Calculated properties

AM05 predicts that Al1 N2 W1 [P3m1] (ε_biax = -1.2% in the (0001) plane) has a volume of 10.8 Å³/atom.